First-principles data

r2SCAN+rVV10 run on Ni(001) deposited on NbN(001) (rock salt type) finished: ideal work of separation (W_sep) = 3.01 J m-2, adhesion work (no more than twice the surface energy of the metal) = 3.01 J m-2, contact angle θ = 88 deg, interfacial separation = 2.01 angstrom